Calculated properties

| compound | space group | method | net moment [μB/atom] |
|---|---|---|---|
| Ti$_3$Sr$_2$O$_8$ | #12 | r2SCAN+U | 0.0 |
| Sc$_3$Si$_5$ | #189 | r2SCAN | 0.0 |
| H14NaO24P8Sc3 | #2 | r2SCAN+rVV10 | 0.0 |
| stillwellite-type calcium borophosphate | - | r2SCAN | 0.0 |